First-principles data

Task: estimate the r2SCAN+rVV10 result for polar orthorhombic HfO2 (space group 29) with cation-site In at 18.8% and compensating O vacancies on 4.69% of the O sublattice (no applied stress, one SQS realization with cell contents Hf26In6O61).
Answer: density ρ 9.778 g/cm³ and effective polar optical phonon frequency 276 cm⁻¹